Calculated properties

[DFT-HSE06] orthorhombic KCdF3(001), terminated by 2 F, with F beneath, from the bulk band edges: ionization potential = 8.35 eV
[DFT-r2SCAN] Pd2MnIn (Fm-3m), neutral Pd vacancy, Pd-rich: formation energy = 1.16 eV
[r²SCAN with HSE06 band edges] Sc2Se2S (C2/m), S on Se's site, in the growth that favours it most: formation energy with Fermi level at valence band top (charge 0) = 0.06 eV
[DFT-r2SCAN] Zr3Pd4(10-11) (R-3), Zr-terminated, with Pd beneath: work function = 3.87 eV
[DFT-r2SCAN] La2C2Cl(001) (C2/c), terminated by half a layer of Cl, with La beneath: surface energy = 0.98 J/m²
[DFT-HSE06] 2H delafossite CuAlO2, native O interstitial: transition level above valence band (+1/0) = 0.55 eV, transition level below conduction band (+1/0) = 2.94 eV, transition level above valence band (0/-1) = 1.95 eV, transition level below conduction band (0/-1) = 1.55 eV, transition level above valence band (-1/-2) = 2.35 eV, transition level below conduction band (-1/-2) = 1.15 eV
[DD-RSH-CAM] Ba(PF6)F (P-1), interstitial Ba (remark: further charges may be stable): transition level above valence band (+2/0) = 7.51 eV, transition level below conduction band (+2/0) = 5.29 eV
[DFT-r2SCAN] NaBaPdH3(10-11) (P6_3/mmc), terminated by half a layer of Na, with BaH beneath: surface energy = 0.61 J/m²
[r²SCAN+rVV10] InP1−xSbx (x = 0.378) (F-43m), random substitutional alloy: mean nearest neighbour distances (In–P) = 2.58 Å, mean nearest neighbour distances (In–Sb) = 2.78 Å
[DFT-r2SCAN] ScAg4(121) (I4/m), ScAg4-terminated, with ScAg4 beneath: outer atoms move out from slab middle (Ag) = 0.00 Å, outer atoms move out from slab middle (Sc) = -0.03 Å
[r²SCAN+rVV10] Cr2Se2IBr (Pmm2): volume = 25.5 Å³ per atom
[DFT-HSE06] beta-SiC, missing Si atom (remark: v_Si can rearrange into a lower defect; shallow levels aren't counted): lowest stable charge = -1 e
[r²SCAN with HSE06 band edges] Ba2SrTeO6 (R-3), antisite Ba on the Sr sublattice (remark: further charges may be stable): transition level above valence band (+1/0) = 0.82 eV, transition level below conduction band (+1/0) = 4.46 eV
[r²SCAN with HSE06 band edges] Pb(OH)I (Pnma), C-on-O substitution (remark: further charges may be stable): transition level above valence band (-1/-2) = 2.13 eV, transition level below conduction band (-1/-2) = 1.55 eV
[r²SCAN+rVV10] CaCoSi (P4/nmm), neutral Si vacancy, Si-rich: formation energy = 3.57 eV
[DFT-r2SCAN] LaCuOSe(102) (P4/nmm), CuO-terminated, with Se beneath: filled surface states above valence top = 0.27 eV, tensile surface stress averaged over directions = 1.2 N/m
[r²SCAN with HSE06 band edges] ZnBe2Se3 (Cc), N-on-Se substitution, 4a site at x = 0.13, y = 0.26, z = 0.87, growth conditions giving the lowest defect formation energy: formation energy with Fermi level in mid gap = 1.33 eV
[r²SCAN+rVV10] Mg0.5Zn0.5Se (P63mc), random alloy: formation energy = -1.12 eV per atom
[r²SCAN+rVV10 with HSE06 band edges] monoclinic As2Se3 (P21/c), Se vacancy, site 4e at 0.13 0.62 0.6 (remark: further charges may be stable): unpaired electrons (charge +2) = 0.00, unpaired electrons (charge 0) = 0.00, unpaired electrons (charge -1) = 1
[r²SCAN+rVV10] AuSn3Se2(001) (I4/mmm), Se-terminated, with Sn beneath: work function = 4.12 eV
[r²SCAN on a learned potential's paths] Ti2GaC MAX phase (P63/mmc), Ti migration by the vacancy mechanism, path: the easiest: migration barrier = 3.20 eV
[DFT-r2SCAN] YCo2Al10(111) (Cmcm), Al-terminated, with Al, Al and Al beneath: work function = 4.34 eV
[r²SCAN+rVV10 with HSE06 band edges] Bi2Ge2S5 (P-3m1), missing Bi atom, Δμ at the growth limit of lowest defect ΔH_f (remark: further charges may be stable; By its imaginary polar vibration the perfect crystal would distort at 0 K, and these numbers are for the undistorted form): formation energy with Fermi level at valence band top (charge +1) = 1.01 eV, formation energy with Fermi level at valence band top (charge -3) = 1.10 eV
[r²SCAN with HSE06 band edges] Si(CN2)2 (Pn-3m), P-on-Si substitution, assuming phase equilibrium with the bulk decomposition products (remark: The perfect crystal gains by a distortion that a defect or a carrier set off in another calculation, so it is probably unstable at 0 K, and these numbers are for the undistorted form): formation energy with Fermi level in mid gap = 1.43 eV